Relaxed structures from a DFT study of these cases:
- the H-N pair (interstitial H and interstitial N) in Nb (Im-3m); 108-site supercell
- interstitial H in Nb (Im-3m); 108-site supercell
- interstitial N in Nb (Im-3m); 108-site supercell

They can include metastable forms, forms that only their symmetry keeps from distorting, and reference structures, such as a clean host or a free molecule. Many lattices were held, and may come from another functional. Learned potentials proposed many of the starting structures, and made any amorphous part.

A supercell with H in place of Nb (1 H and 107 Nb atoms), relaxed in r2SCAN:
108
Lattice="9.9038 -9.9038 0 0 9.9038 -9.9038 9.9038 0 9.9038" pbc="T T T"
Nb 9.887 0 -9.887
Nb 6.603 3.284 -9.887
Nb 4.943 4.927 -8.262
Nb 1.625 8.245 -8.262
Nb 8.17 1.568 -8.17
Nb 9.887 -3.284 -6.603
H 6.603 0 -6.603
Nb 9.97 0 -6.603
Nb 3.318 3.284 -6.603
Nb 9.887 3.284 -6.603
Nb 6.603 3.367 -6.603
Nb 3.299 6.6 -6.603
Nb 8.17 -1.568 -5.035
Nb 5.035 1.568 -5.035
Nb 8.17 1.568 -5.035
Nb 1.651 4.952 -4.952
Nb 4.954 8.255 -4.954
Nb 11.529 -1.659 -4.943
Nb 11.529 1.659 -4.943
Nb 4.943 4.927 -4.943
Nb 8.262 4.927 -4.943
Nb 6.603 -3.284 -3.318
Nb 9.899 -3.296 -3.306
Nb 3.318 0 -3.318
Nb 9.887 0 -3.318
Nb 13.203 0 -3.299
Nb 0.001 3.302 -3.3
Nb 3.306 3.296 -3.306
Nb 6.603 3.284 -3.318
Nb 9.899 3.296 -3.306
Nb 3.3 6.602 -3.3
Nb 6.603 6.6 -3.299
Nb 6.603 0 -3.235
Nb 8.253 -4.952 -1.651
Nb 11.554 -4.952 -1.651
Nb 4.943 -1.659 -1.676
Nb 8.262 -1.659 -1.676
Nb 11.554 -1.651 -1.651
Nb 1.651 1.651 -1.651
Nb 4.943 1.659 -1.676
Nb 8.262 1.659 -1.676
Nb 11.554 1.651 -1.651
Nb 4.952 4.952 -1.651
Nb 8.253 4.952 -1.651
Nb 11.554 4.952 -1.651
Nb 14.847 -1.659 -1.625
Nb 14.847 1.659 -1.625
Nb 8.262 8.245 -1.625
Nb 16.506 0 -0.066
Nb 9.899 -6.607 0.005
Nb 6.603 -3.304 -0.002
Nb 9.905 -3.302 -0.001
Nb 13.21 -3.296 0.005
Nb 16.506 -3.284 0.017
Nb 3.299 0 -0.002
Nb 6.603 0 0.003
Nb 9.906 0 -0.002
Nb 13.222 0 0.017
Nb 3.3 3.302 -0.001
Nb 6.603 3.304 -0.002
Nb 9.905 3.302 -0.001
Nb 13.21 3.296 0.005
Nb 9.899 6.607 0.005
Nb 11.529 -8.245 1.642
Nb 8.262 -4.977 1.642
Nb 14.847 -4.927 1.642
Nb 11.58 -1.659 1.642
Nb 11.58 1.659 1.642
Nb 8.262 4.977 1.642
Nb 11.554 -4.952 1.651
Nb 4.954 -1.649 1.653
Nb 8.251 -1.649 1.653
Nb 14.939 -1.568 1.733
Nb 18.074 -1.568 1.733
Nb 4.954 1.649 1.653
Nb 8.251 1.649 1.653
Nb 14.939 1.568 1.733
Nb 11.554 4.952 1.651
Nb 13.203 -6.6 3.301
Nb 16.506 -3.367 3.301
Nb 6.603 -3.298 3.301
Nb 9.906 -3.304 3.301
Nb 13.222 -3.284 3.301
Nb 3.304 0 3.301
Nb 6.603 0 3.301
Nb 9.901 0 3.301
Nb 13.139 0 3.301
Nb 6.603 3.298 3.301
Nb 9.906 3.304 3.301
Nb 14.858 -8.255 4.95
Nb 8.251 -1.649 4.95
Nb 14.939 -1.568 4.869
Nb 8.251 1.649 4.95
Nb 11.554 -4.952 4.952
Nb 14.847 -4.927 4.96
Nb 18.166 -4.927 4.96
Nb 11.58 -1.659 4.96
Nb 11.58 1.659 4.96
Nb 13.204 -6.602 6.604
Nb 16.506 -6.6 6.605
Nb 9.905 -3.302 6.604
Nb 13.21 -3.296 6.598
Nb 6.603 0 6.599
Nb 9.906 0 6.605
Nb 18.166 -8.245 8.279
Nb 14.856 -4.952 8.253
Nb 11.554 -1.651 8.253
Nb 13.204 -3.302 9.903

A supercell with H in place of Nb (1 H and 107 Nb atoms), relaxed in r2SCAN:
108
Lattice="9.9038 -9.9038 0 0 9.9038 -9.9038 9.9038 0 9.9038" pbc="T T T"
Nb 6.603 3.289 -9.883
Nb 3.303 6.598 -9.902
Nb 4.947 4.954 -8.258
Nb 1.629 8.241 -8.26
Nb 8.195 1.588 -8.195
Nb 9.889 -3.287 -6.603
Nb 9.954 -0.003 -6.603
H 6.603 1.44 -6.603
Nb 3.322 3.289 -6.603
Nb 9.883 3.289 -6.603
Nb 6.603 3.388 -6.603
Nb 3.301 6.611 -6.603
Nb 8.194 -1.599 -5.011
Nb 5.01 1.588 -5.01
Nb 8.195 1.588 -5.01
Nb 1.655 4.948 -4.955
Nb 4.951 8.271 -4.951
Nb 11.532 -1.662 -4.945
Nb 11.527 1.655 -4.943
Nb 4.947 4.954 -4.947
Nb 8.258 4.954 -4.947
Nb 6.603 -3.287 -3.316
Nb 9.902 -3.31 -3.303
Nb 6.603 -0.003 -3.251
Nb 9.888 -0.01 -3.317
Nb 13.204 -0.005 -3.3
Nb 0.002 3.295 -3.299
Nb 3.304 3.287 -3.304
Nb 6.603 3.289 -3.322
Nb 9.901 3.287 -3.304
Nb 13.203 3.295 -3.299
Nb 3.303 6.598 -3.303
Nb 6.603 6.611 -3.301
Nb 9.902 6.598 -3.303
Nb 11.554 -4.965 -1.651
Nb 4.945 -1.662 -1.673
Nb 8.26 -1.662 -1.673
Nb 11.554 -1.66 -1.651
Nb 1.651 1.636 -1.651
Nb 11.554 1.636 -1.651
Nb 4.943 1.655 -1.678
Nb 8.262 1.655 -1.678
Nb 4.955 4.948 -1.655
Nb 8.25 4.948 -1.655
Nb 11.554 4.939 -1.651
Nb 8.25 -4.956 -1.646
Nb 14.849 -1.662 -1.629
Nb 14.847 1.655 -1.623
Nb 8.26 8.241 -1.629
Nb 16.506 -0.003 -0.05
Nb 9.901 -6.617 0.002
Nb 6.603 -3.292 0
Nb 9.902 -3.305 0.002
Nb 13.207 -3.31 0.002
Nb 16.506 -3.287 0.015
Nb 3.3 -0.005 -0.001
Nb 6.603 0.01 0.002
Nb 9.905 -0.005 -0.001
Nb 13.221 -0.01 0.015
Nb 19.792 -0.01 0.015
Nb 3.299 3.295 -0.002
Nb 6.603 3.305 -0.007
Nb 9.906 3.295 -0.002
Nb 13.208 3.287 0.002
Nb 9.902 6.594 0.002
Nb 11.527 -8.249 1.642
Nb 8.258 -4.95 1.646
Nb 14.846 -4.93 1.641
Nb 11.576 -1.662 1.644
Nb 4.951 -1.633 1.65
Nb 8.254 -1.633 1.65
Nb 4.951 1.661 1.65
Nb 8.254 1.661 1.65
Nb 11.582 1.655 1.642
Nb 8.263 4.974 1.641
Nb 11.55 -4.956 1.654
Nb 14.915 -1.599 1.71
Nb 18.098 -1.599 1.71
Nb 14.914 1.588 1.709
Nb 11.559 4.948 1.654
Nb 13.207 -9.894 3.301
Nb 13.199 -6.599 3.301
Nb 16.506 -6.598 3.301
Nb 16.506 -3.353 3.301
Nb 6.603 -3.255 3.301
Nb 9.904 -3.292 3.301
Nb 13.22 -3.287 3.301
Nb 6.603 0.028 3.301
Nb 9.902 0.01 3.301
Nb 13.155 -0.003 3.301
Nb 9.91 3.305 3.301
Nb 11.55 -4.956 4.949
Nb 14.915 -1.599 4.893
Nb 14.855 -8.243 4.953
Nb 14.846 -4.93 4.962
Nb 18.167 -4.93 4.962
Nb 11.576 -1.662 4.958
Nb 8.254 -1.633 4.953
Nb 8.254 1.661 4.953
Nb 11.582 1.655 4.961
Nb 16.506 -9.894 6.601
Nb 16.506 -6.599 6.609
Nb 13.207 -3.31 6.6
Nb 9.905 -0.005 6.604
Nb 13.221 -0.01 6.587
Nb 18.166 -8.249 8.281
Nb 14.859 -4.956 8.257
Nb 11.554 -1.66 8.253

A supercell with interstitial H (1 H and 108 Nb atoms), relaxed in r2SCAN:
109
Lattice="9.9038 -9.9038 0 0 9.9038 -9.9038 9.9038 0 9.9038" pbc="T T T"
Nb 0.021 9.899 -9.885
Nb 4.96 4.95 -8.253
Nb 1.654 8.255 -8.253
Nb 8.273 1.651 -8.239
Nb 6.611 0.001 -6.6
Nb 9.911 -0.002 -6.598
Nb 3.313 3.3 -6.602
Nb 6.611 3.301 -6.6
Nb 3.298 6.602 -6.601
Nb 6.6 6.602 -6.603
Nb 11.542 -1.65 -4.951
Nb 8.245 -1.648 -4.951
Nb 4.957 1.651 -4.952
Nb 8.258 1.651 -4.95
Nb 11.553 1.651 -4.95
Nb 4.945 4.947 -4.954
Nb 8.245 4.949 -4.951
Nb 4.931 8.234 -4.957
Nb 1.644 4.953 -4.947
Nb 9.883 -3.302 -3.301
Nb 13.184 -3.307 -3.301
Nb 3.303 0.002 -3.301
Nb 6.597 0.002 -3.301
Nb 9.899 0 -3.301
Nb 13.195 -0.003 -3.301
Nb 0.014 3.313 -3.301
Nb 3.303 3.299 -3.301
Nb 6.597 3.3 -3.301
Nb 9.899 3.302 -3.301
Nb 13.195 3.305 -3.301
Nb 6.583 6.588 -3.301
Nb 9.883 6.603 -3.301
Nb 6.557 9.842 -3.301
Nb 11.548 -4.951 -1.656
Nb 8.242 -4.945 -1.65
Nb 11.542 -1.65 -1.652
Nb 8.245 -1.648 -1.651
Nb 4.957 1.651 -1.65
Nb 8.258 1.651 -1.652
Nb 11.553 1.651 -1.652
Nb 8.245 4.949 -1.651
Nb 11.542 4.951 -1.652
Nb 8.242 8.246 -1.65
Nb 14.835 -1.67 -1.646
Nb 4.945 -1.646 -1.648
Nb 1.661 1.651 -1.647
Nb 14.842 1.651 -1.639
Nb 4.945 4.947 -1.648
Nb 6.613 -6.602 0.007
Nb 9.925 -6.597 0.019
Nb 6.6 -3.301 0
Nb 9.896 -3.301 -0.002
Nb 13.202 -3.302 -0.002
Nb 3.313 0.001 -0.001
Nb 6.611 0.001 -0.003
Nb 9.911 -0.002 -0.005
Nb 13.212 0.005 0.001
Nb 16.517 -0.001 0.007
Nb 3.313 3.3 -0.001
Nb 6.611 3.301 -0.003
Nb 9.911 3.303 -0.005
Nb 13.212 3.296 0.001
Nb 6.6 6.602 0
Nb 9.896 6.602 -0.002
Nb 8.255 -1.651 1.65
Nb 8.273 1.651 1.636
Nb 11.576 1.651 1.645
Nb 8.255 4.952 1.65
Nb 11.576 -8.253 1.657
Nb 8.255 -4.952 1.651
Nb 11.558 -4.954 1.651
Nb 14.864 -4.954 1.65
Nb 18.159 -1.651 1.651
Nb 4.96 -1.648 1.65
Nb 11.558 -1.649 1.65
Nb 14.864 -1.648 1.651
Nb 4.973 1.651 1.651
Nb 14.876 1.651 1.65
Nb 11.558 4.95 1.65
Nb 9.911 -6.6 3.306
Nb 13.212 -6.608 3.3
Nb 9.896 -3.302 3.303
Nb 13.202 -3.301 3.303
Nb 16.504 -3.301 3.301
Nb 19.8 -3.301 3.303
Nb 3.308 0.005 3.3
Nb 6.613 -0.001 3.295
Nb 9.925 -0.005 3.282
Nb 13.217 0.001 3.302
Nb 6.613 3.302 3.295
Nb 9.925 3.306 3.282
Nb 14.842 -8.253 4.941
Nb 14.835 -4.933 4.947
Nb 14.849 -1.646 4.95
Nb 8.299 1.651 4.89
Nb 11.565 1.651 4.949
Nb 11.542 -4.953 4.953
Nb 18.146 -4.945 4.951
Nb 8.242 -1.657 4.951
Nb 11.548 -1.652 4.957
H 17.332 -8.253 6.603
Nb 16.461 -6.54 6.603
Nb 13.184 -3.295 6.603
Nb 16.487 -3.287 6.603
Nb 9.918 -0.011 6.603
Nb 11.548 -1.652 8.248
Nb 18.203 -8.253 8.315
Nb 14.835 -4.933 8.258
Nb 13.202 -3.301 9.902

A supercell with interstitial H (1 H and 108 Nb atoms), relaxed in r2SCAN:
109
Lattice="9.9038 -9.9038 0 0 9.9038 -9.9038 9.9038 0 9.9038" pbc="T T T"
Nb 8.256 1.651 -8.279
Nb 4.955 4.949 -8.264
Nb 1.651 8.256 -8.253
Nb 9.903 -3.291 -6.601
Nb 9.911 0.005 -6.61
Nb 6.603 3.284 -6.624
Nb 3.302 6.592 -6.601
Nb 6.603 6.571 -6.606
Nb 8.264 -1.609 -4.962
Nb 4.942 1.651 -4.962
Nb 8.263 1.651 -4.962
Nb 11.58 1.651 -4.955
Nb 4.942 4.91 -4.962
Nb 8.264 4.91 -4.962
Nb 4.946 8.191 -4.958
Nb 11.566 -1.648 -4.948
Nb 1.639 4.949 -4.948
Nb 9.907 -3.27 -3.301
Nb 6.603 -3.203 -3.301
Nb 6.603 0.025 -3.301
Nb 9.926 0.017 -3.301
Nb 13.227 -0.014 -3.301
Nb 3.28 3.284 -3.301
Nb 6.603 3.276 -3.301
Nb 9.926 3.284 -3.301
Nb 6.603 6.505 -3.301
Nb 3.298 6.571 -3.301
Nb 9.907 6.571 -3.301
Nb 6.603 9.696 -3.301
Nb 11.543 -4.955 -1.654
Nb 11.566 -1.648 -1.654
Nb 14.868 1.651 -1.663
Nb 11.566 4.949 -1.654
Nb 8.259 -4.889 -1.645
Nb 14.85 -1.713 -1.645
Nb 4.942 -1.609 -1.64
Nb 8.264 -1.609 -1.64
Nb 1.625 1.651 -1.648
Nb 4.942 1.651 -1.641
Nb 8.263 1.651 -1.641
Nb 11.58 1.651 -1.648
Nb 4.942 4.91 -1.64
Nb 8.264 4.91 -1.64
Nb 8.259 8.191 -1.645
Nb 9.899 -6.603 -0.005
Nb 13.198 -6.608 0.007
Nb 3.302 -3.291 -0.001
Nb 6.603 -3.27 0.003
Nb 9.903 -3.291 -0.001
Nb 13.206 -3.312 -0.001
Nb 3.294 0.005 0.007
Nb 6.603 0.017 0.022
Nb 9.911 0.005 0.007
Nb 13.21 0 -0.005
Nb 16.506 -0.014 -0.022
Nb 6.603 3.284 0.022
Nb 9.911 3.296 0.007
Nb 13.21 3.301 -0.005
Nb 6.603 6.571 0.003
Nb 9.903 6.592 -0.001
Nb 8.25 -4.955 1.639
Nb 14.859 -1.648 1.639
Nb 18.154 -1.648 1.639
Nb 14.853 1.651 1.625
Nb 11.554 -8.253 1.651
Nb 11.554 -4.955 1.651
Nb 14.859 -4.955 1.662
Nb 4.955 -1.648 1.662
Nb 8.25 -1.648 1.662
Nb 11.554 -1.648 1.651
Nb 4.949 1.651 1.676
Nb 8.256 1.651 1.676
Nb 11.554 1.651 1.651
Nb 8.25 4.949 1.662
Nb 11.554 4.949 1.651
Nb 9.911 -6.608 3.294
Nb 13.21 -6.603 3.306
Nb 16.506 -6.588 3.323
Nb 9.903 -3.312 3.302
Nb 13.206 -3.291 3.302
Nb 16.506 -3.27 3.298
Nb 3.306 0 3.306
Nb 6.603 -0.014 3.323
Nb 9.899 0 3.306
Nb 13.198 0.005 3.294
Nb 16.506 0.017 3.28
Nb 9.899 3.301 3.306
Nb 13.198 3.296 3.294
Nb 14.85 -4.889 4.946
Nb 18.163 -4.889 4.946
Nb 8.259 -1.713 4.946
Nb 14.845 -1.609 4.942
Nb 11.529 1.651 4.949
Nb 14.868 -8.253 4.964
Nb 11.566 -4.955 4.955
Nb 11.543 -1.648 4.955
Nb 8.241 1.651 4.964
H 16.506 -8.253 6.603
Nb 13.227 -6.588 6.603
Nb 19.786 -6.588 6.603
Nb 16.506 -6.395 6.603
Nb 13.202 -3.27 6.603
Nb 9.882 -0.014 6.603
Nb 13.183 0.017 6.603
Nb 18.144 -8.253 8.241
Nb 11.543 -1.648 8.25
Nb 14.85 -4.889 8.259
Nb 16.506 -6.588 9.882
Nb 9.899 0 9.899

A supercell with N in place of Nb (1 N and 107 Nb atoms), relaxed in r2SCAN:
108
Lattice="9.9038 -9.9038 0 0 9.9038 -9.9038 9.9038 0 9.9038" pbc="T T T"
Nb 9.878 0 -9.878
Nb 6.603 3.276 -9.878
Nb 4.947 4.925 -8.258
Nb 1.624 8.248 -8.258
Nb 8.168 1.565 -8.168
Nb 9.878 -3.276 -6.603
N 6.603 0 -6.603
Nb 9.96 0 -6.603
Nb 3.327 3.276 -6.603
Nb 9.878 3.276 -6.603
Nb 6.603 3.358 -6.603
Nb 3.296 6.597 -6.603
Nb 8.168 -1.565 -5.038
Nb 5.038 1.565 -5.038
Nb 8.168 1.565 -5.038
Nb 4.954 8.255 -4.954
Nb 11.527 -1.656 -4.947
Nb 11.527 1.656 -4.947
Nb 4.947 4.925 -4.947
Nb 8.258 4.925 -4.947
Nb 1.651 4.952 -4.947
Nb 9.907 -6.6 -3.298
Nb 6.603 -3.276 -3.327
Nb 9.897 -3.295 -3.308
Nb 13.202 -3.304 -3.298
Nb 3.327 0 -3.327
Nb 9.878 0 -3.327
Nb 13.2 0 -3.296
Nb 3.308 3.295 -3.308
Nb 6.603 3.276 -3.327
Nb 9.897 3.295 -3.308
Nb 13.202 3.304 -3.298
Nb 6.603 6.597 -3.296
Nb 9.907 6.6 -3.298
Nb 6.603 0 -3.245
Nb 8.258 -4.952 -1.651
Nb 11.554 -4.952 -1.651
Nb 4.947 -1.656 -1.678
Nb 8.258 -1.656 -1.678
Nb 11.554 -1.656 -1.651
Nb 1.651 1.656 -1.651
Nb 4.947 1.656 -1.678
Nb 8.258 1.656 -1.678
Nb 11.554 1.656 -1.651
Nb 4.947 4.952 -1.651
Nb 8.258 4.952 -1.651
Nb 11.554 4.952 -1.651
Nb 14.851 -1.656 -1.624
Nb 14.851 1.656 -1.624
Nb 8.258 8.248 -1.624
Nb 16.506 0 -0.056
Nb 9.897 -6.609 0.007
Nb 13.202 -6.6 -0.003
Nb 6.603 -3.307 -0.006
Nb 9.907 -3.304 -0.003
Nb 13.212 -3.295 0.007
Nb 16.506 -3.276 0.026
Nb 3.296 0 -0.006
Nb 6.603 0 0.003
Nb 9.909 0 -0.006
Nb 13.231 0 0.026
Nb 6.603 3.307 -0.006
Nb 9.907 3.304 -0.003
Nb 13.212 3.295 0.007
Nb 9.897 6.609 0.007
Nb 13.202 6.6 -0.003
Nb 11.527 -8.248 1.645
Nb 8.258 -4.979 1.645
Nb 11.554 -4.952 1.646
Nb 14.851 -4.925 1.646
Nb 11.581 -1.656 1.646
Nb 11.581 1.656 1.645
Nb 8.258 4.979 1.646
Nb 11.554 4.952 1.646
Nb 4.954 -1.648 1.653
Nb 8.251 -1.648 1.653
Nb 14.941 -1.565 1.736
Nb 18.071 -1.565 1.736
Nb 4.954 1.648 1.653
Nb 8.251 1.648 1.653
Nb 14.941 1.565 1.736
Nb 13.2 -6.597 3.301
Nb 16.506 -3.358 3.301
Nb 6.603 -3.298 3.301
Nb 9.909 -3.307 3.301
Nb 13.231 -3.276 3.301
Nb 3.305 0 3.301
Nb 6.603 0 3.301
Nb 9.9 0 3.301
Nb 13.149 0 3.301
Nb 6.603 3.298 3.301
Nb 9.909 3.307 3.301
Nb 14.858 -8.255 4.95
Nb 8.251 -1.648 4.95
Nb 14.941 -1.565 4.866
Nb 8.251 1.648 4.95
Nb 11.554 -4.952 4.957
Nb 14.851 -4.925 4.957
Nb 18.162 -4.925 4.957
Nb 11.581 -1.656 4.957
Nb 11.581 1.656 4.957
Nb 16.506 -6.597 6.608
Nb 13.212 -3.295 6.596
Nb 6.603 0 6.599
Nb 9.909 0 6.608
Nb 18.162 -8.248 8.28
Nb 14.851 -4.952 8.253
Nb 11.554 -1.656 8.253

A supercell with N in place of Nb (1 N and 107 Nb atoms), relaxed in r2SCAN:
108
Lattice="9.9038 -9.9038 0 0 9.9038 -9.9038 9.9038 0 9.9038" pbc="T T T"
Nb 4.909 5.04 -8.296
Nb 1.612 8.231 -8.257
Nb 8.101 1.62 -8.101
Nb 9.928 -0.003 -6.603
Nb 13.171 0.026 -6.603
N 6.603 1.639 -6.603
Nb 3.32 3.331 -6.603
Nb 6.603 3.771 -6.603
Nb 3.276 6.648 -6.603
Nb 5.104 1.62 -5.104
Nb 8.101 1.62 -5.104
Nb 8.204 -1.627 -5.001
Nb 1.643 4.935 -4.952
Nb 11.516 -1.673 -4.948
Nb 11.504 1.641 -4.943
Nb 4.909 5.04 -4.909
Nb 8.296 5.04 -4.909
Nb 4.937 8.319 -4.937
Nb 9.896 -3.343 -3.309
Nb 13.197 -3.315 -3.293
Nb 9.877 -0.052 -3.328
Nb 6.603 -0.003 -3.277
Nb 13.194 -0.019 -3.29
Nb 16.506 0.026 -3.267
Nb 3.301 3.273 -3.301
Nb 6.603 3.331 -3.32
Nb 9.904 3.273 -3.301
Nb 13.196 3.265 -3.293
Nb 6.603 6.648 -3.276
Nb 9.912 6.589 -3.293
Nb 8.253 -4.968 -1.659
Nb 11.554 -5.001 -1.651
Nb 4.948 -1.673 -1.689
Nb 8.257 -1.673 -1.689
Nb 11.554 -1.701 -1.651
Nb 1.651 1.594 -1.651
Nb 4.943 1.641 -1.701
Nb 8.262 1.641 -1.701
Nb 11.554 1.594 -1.651
Nb 11.554 4.903 -1.651
Nb 14.851 -1.673 -1.612
Nb 14.847 1.641 -1.6
Nb 4.952 4.935 -1.643
Nb 8.253 4.935 -1.643
Nb 8.257 8.231 -1.612
Nb 6.603 -6.573 0.019
Nb 9.904 -6.631 -0.001
Nb 6.603 -3.256 -0.025
Nb 9.912 -3.315 -0.008
Nb 13.212 -3.343 0.007
Nb 16.506 -3.303 0.025
Nb 13.232 -0.052 0.027
Nb 3.29 -0.019 -0.012
Nb 6.603 0.026 -0.034
Nb 9.915 -0.019 -0.012
Nb 16.506 -0.003 -0.024
Nb 3.293 3.265 -0.009
Nb 6.603 3.286 -0.023
Nb 9.913 3.265 -0.009
Nb 13.205 3.273 -0.001
Nb 9.896 6.561 0.007
Nb 13.197 6.589 -0.008
Nb 9.877 9.852 0.027
Nb 11.504 -8.263 1.642
Nb 14.848 -4.967 1.642
Nb 8.296 -4.864 1.608
Nb 11.593 -1.673 1.646
Nb 4.937 -1.585 1.636
Nb 8.268 -1.585 1.636
Nb 11.605 1.641 1.642
Nb 4.947 1.658 1.646
Nb 8.258 1.658 1.646
Nb 8.261 4.937 1.642
Nb 11.563 -4.968 1.651
Nb 14.905 -1.627 1.7
Nb 18.108 -1.627 1.7
Nb 11.546 4.935 1.651
Nb 15.008 1.62 1.803
Nb 9.885 -6.573 3.301
Nb 13.182 -6.618 3.301
Nb 16.506 -3.378 3.301
Nb 9.929 -3.256 3.301
Nb 13.23 -3.303 3.301
Nb 19.782 -3.303 3.301
Nb 6.603 -3.146 3.301
Nb 6.603 0.047 3.301
Nb 9.938 0.026 3.301
Nb 13.181 -0.003 3.301
Nb 6.603 3.294 3.301
Nb 9.927 3.286 3.301
Nb 14.905 -1.627 4.902
Nb 14.851 -8.246 4.957
Nb 11.563 -4.968 4.951
Nb 14.848 -4.967 4.96
Nb 18.165 -4.967 4.96
Nb 11.593 -1.673 4.956
Nb 8.268 -1.585 4.967
Nb 11.605 1.641 4.96
Nb 8.258 1.658 4.957
Nb 16.506 -6.618 6.625
Nb 13.212 -3.343 6.595
Nb 16.506 -3.303 6.577
Nb 13.232 -0.052 6.576
Nb 9.915 -0.019 6.614
Nb 9.913 3.265 6.611
Nb 14.856 -4.968 8.245
Nb 18.166 -8.263 8.304
Nb 11.554 -1.701 8.253

A supercell with interstitial N (1 N and 108 Nb atoms), relaxed in r2SCAN:
109
Lattice="9.9038 -9.9038 0 0 9.9038 -9.9038 9.9038 0 9.9038" pbc="T T T"
Nb 6.604 3.323 -9.857
Nb 0.035 9.859 -9.843
Nb 8.265 1.651 -8.203
Nb 4.959 4.948 -8.238
Nb 1.652 8.261 -8.249
Nb 9.896 -3.286 -6.599
Nb 6.599 0.007 -6.576
Nb 9.917 0.002 -6.581
Nb 3.295 3.292 -6.588
Nb 6.599 3.294 -6.576
Nb 9.917 3.299 -6.581
Nb 3.3 6.598 -6.594
Nb 6.602 6.583 -6.606
Nb 4.917 8.193 -4.996
Nb 8.257 -1.625 -4.945
Nb 11.561 -1.636 -4.942
Nb 4.933 1.651 -4.942
Nb 8.266 1.651 -4.94
Nb 11.585 1.651 -4.944
Nb 4.939 4.93 -4.949
Nb 8.257 4.926 -4.945
Nb 1.639 4.958 -4.942
Nb 9.91 -6.555 -3.301
Nb 6.591 -3.251 -3.301
Nb 9.888 -3.28 -3.301
Nb 6.589 0.012 -3.301
Nb 9.923 0.01 -3.301
Nb 13.244 -0.008 -3.301
Nb 3.271 3.293 -3.301
Nb 6.589 3.289 -3.301
Nb 9.923 3.291 -3.301
Nb 3.291 6.589 -3.301
Nb 6.591 6.552 -3.301
Nb 9.888 6.581 -3.301
Nb 6.56 9.723 -3.301
Nb 11.543 -4.946 -1.661
Nb 4.939 -1.629 -1.653
Nb 8.257 -1.625 -1.658
Nb 11.561 -1.636 -1.66
Nb 4.933 1.651 -1.661
Nb 8.266 1.651 -1.663
Nb 11.585 1.651 -1.659
Nb 4.939 4.93 -1.653
Nb 8.257 4.926 -1.658
Nb 11.561 4.937 -1.66
Nb 8.251 -4.905 -1.628
Nb 14.821 -1.711 -1.606
Nb 1.612 1.651 -1.642
Nb 14.85 1.651 -1.603
Nb 8.251 8.207 -1.628
Nb 6.602 -3.282 0.003
Nb 9.896 -3.286 -0.004
Nb 13.203 -3.306 -0.008
Nb 3.295 0.01 -0.015
Nb 6.599 0.007 -0.026
Nb 9.917 0.002 -0.022
Nb 13.217 0.01 0.006
Nb 16.508 -0.022 0.047
Nb 3.295 3.292 -0.015
Nb 6.599 3.294 -0.026
Nb 9.917 3.299 -0.022
Nb 13.217 3.291 0.006
Nb 6.602 6.583 0.003
Nb 9.896 6.587 -0.004
Nb 9.939 -6.558 0.061
Nb 14.863 -4.956 1.635
Nb 8.254 -1.654 1.632
Nb 4.959 -1.647 1.635
Nb 11.556 -1.642 1.646
Nb 4.967 1.651 1.629
Nb 8.265 1.651 1.6
Nb 11.564 1.651 1.637
Nb 11.556 4.944 1.646
Nb 8.254 4.955 1.632
Nb 11.564 -8.253 1.664
Nb 11.556 -4.96 1.655
Nb 8.254 -4.949 1.67
Nb 18.158 -1.654 1.67
Nb 14.863 -1.647 1.666
Nb 14.871 1.651 1.672
Nb 9.939 -0.044 3.241
Nb 9.939 3.346 3.241
Nb 13.217 -6.613 3.295
Nb 9.896 -3.317 3.305
Nb 13.203 -3.297 3.309
Nb 16.506 -3.282 3.298
Nb 3.313 0.01 3.295
Nb 6.604 -0.022 3.255
Nb 13.198 0.01 3.316
Nb 6.604 3.323 3.255
Nb 8.296 1.651 4.771
Nb 14.85 -8.253 4.904
Nb 14.821 -4.891 4.907
Nb 18.155 -4.905 4.93
Nb 8.251 -1.697 4.93
Nb 11.516 1.651 4.944
Nb 11.561 -4.967 4.962
Nb 11.543 -1.657 4.962
Nb 14.843 -1.629 4.954
N 17.332 -8.253 6.603
Nb 13.244 -6.594 6.603
Nb 16.463 -6.422 6.603
Nb 13.195 -3.288 6.603
Nb 9.91 -0.048 6.603
Nb 13.174 0.008 6.603
Nb 11.543 -1.657 8.243
Nb 14.821 -4.891 8.298
Nb 18.2 -8.253 8.434
Nb 13.203 -3.297 9.896
